First-principles data

[r²SCAN+rVV10] HBr/m-HfO2(-111) at a coverage of 0.8 HBr per nm², starting from the clean surface, 1.31 nm² cell: mean net atomic charge (Bader) of added H with 1 O neighbors = 0.60 e, mean H-O bond distance for added H coordinated to 1 O = 0.966 Å
[r²SCAN+rVV10] (111)-oriented bixbyite-phase In2O3 with HF adsorbed on its previously bare surface at an areal density of 1.7 nm⁻², 1.78 nm² cell: mean net atomic charge (Bader) of added H with 1 O neighbors = 0.58 e, mean H-O bond distance for added H coordinated to 1 O = 0.964 Å